Simulation summary

Task: estimate the GFN1-xTB (tight binding) result for cubic CoSi in #225.
Answer: E − E(P213) 138.3 meV per atom

Q: What does HSE06@PBE give for BaGe2O5 in P-1?
A: The theoretical lowest direct bandgap is 4.032 eV.

Task: estimate the PET-MAD-S 1.6 (machine-learned potential) result for rhombohedral Sr3Nb2O8 in #166 (remark: without LO-TO splitting).
Answer: highest-frequency Γ mode without LO–TO splitting 861 cm-1

Task: estimate the PET-OMat-S (machine-learned potential) result for Ba2Cu2PSb in P-6m2 (+2% biaxial strain in the (0001) plane).
Answer: V/N 27.4 Å³ per atom